crystal & symmetry & functional & transport spin polarization for the optimal current direction [%] & maximum altermagnetic spin splitting [eV] & mean altermagnetic band splitting [eV] \\
\hline
As1 Ni3 O8 V1 & C2/m, No. 12 & r²SCAN+U & 0.00 & 0.00 & 0.000 \\